{"compound": "CuAu3(111)/NbSi2(0001) interface", "method": "r2SCAN+rVV10", "work of separation W_sep [J/m2]": 2.78, "shortest nearest-neighbor distance across the interface [Å]": 2.37, "work function of CuAu3 minus that of NbSi2 [eV]": 1.17}